cubic CsAg$_3$Ca$_4$F$_{12}$ (Im-3)
functional: DFT-HSE06
computed E$_g$: 4.48 eV